DFT results

Calculations on gaseous Mn(CF3)(CO)4⁻ (doublet, anion of: tetracarbonyl(trifluoromethyl)manganese) with ωB97X-D3(BJ) yield a shortest Mn-C distance (center to ligand) of 1.798 Å, a longest Mn-C distance (center to ligand) of 2.059 Å, a smallest C-Mn-C angle of 88 degrees and a largest C-Mn-C angle of 169 degrees.

With ωB97X-D3(BJ), we obtain for gaseous Mn(EtCp)(OH)⁺ (quintet, cation of: (ethylcyclopentadienyl)(hydroxo)manganese) a shortest Mn-C distance (center to ligand) of 2.243 Å, a longest Mn-C distance (center to ligand) of 2.303 Å, a Mn-O distance of 1.757 Å and a EtCp-Mn-O angle of 154 degrees.

Calculations on gaseous MnCp(CO)2(N2) (name: dicarbonyl(cyclopentadienyl)(dinitrogen)manganese) with ωB97X-D3(BJ) yield a shortest Mn-C distance (center to ligand) of 1.802 Å, a longest Mn-C distance (center to ligand) of 2.154 Å, a Mn-N distance (center to ligand) of 1.892 Å, a C-Mn-C angle of 93 degrees, a C-Mn-Cp angle of 122 degrees and a C-Mn-N angle of 94 degrees.